Calculated properties

a-InGaZnO4 cooled at a rate of 3 × 10¹² K/s, In atom (bonded to 5 O; to 6 O without the defect; 3.67 Å from the defect) at an O vacancy holding one H (charge -1; as H on metal; the missing O was bonded to 1 Ga and 2 Zn; nearest metals Ga at 1.8 Å, Zn at 2.0 Å, Zn at 2.7 Å, Ga at 3.0 Å and Ga at 3.3 Å)
functional: LAK on r2SCAN geometries
remark: such values missed their lab check, which had only other elements; a learned potential made the glass; metals trap two of the electrons, and in HSE06 such forms are almost never as stable as charge +1; includes a lasting rearrangement of the glass
¹¹⁵In nuclear quadrupole coupling constant (C_Q): -237 MHz

methyl-functionalized amorphous SiO2 (model of SiOCH) with 2.8 Si-CH3/nm² and 1.4 OH/nm², reaction [CH2O3S]H* + RuO4 → [CH2O3S]ORuO2(OH)* at a full inhibitor layer of methanesulfonic acid (bound by MeSO3H + OH* → CH3SO3* + H2O; 0.7 per nm²), 1.45 nm² surface unit cell
functional: r2SCAN+rVV10
remark: not checked against measurements; one patch of a glass that a learned potential made; the slab may have a lower form
reaction energy to the adsorbed products, relative to the separated reactants: -0.84 eV

In-Ga-Zn oxide (amorphous, 2:2:1 metal atomic ratio), O atom (bonded to 3 In and 1 Zn; 2.11 Å from the defect) at interstitial H (charge +1; as a hydroxyl; nearest metals In at 2.5 Å, In at 2.7 Å, In at 2.7 Å, In at 2.7 Å and Zn at 2.7 Å)
functional: DFT (r2SCAN)
remark: not checked against measurements; a learned potential made the glass; includes a lasting rearrangement of the glass; without the cell's charged background, about 0.2 eV higher per unit of positive charge; with the core hole its sign may differ
initial-state O 1s core-level binding energy shift relative to the O average in the defect-free film: 0.10 eV
initial-state O 1s core-level binding energy shift relative to the same atom in the defect-free structure: 0.24 eV

monoclinic hafnia in P21/c, #14, P replacing Hf, charge 0, spin 1/2, about C1 symmetry, nucleus: Hf with 7 O at 2.03 to 2.23 Å, 3.44 Å from the atom with the most spin
functional: PBEsol on HSE06 geometries
remark: this charge is never the stable one
atomic spin population (Voronoi partitioning): 0.009 electrons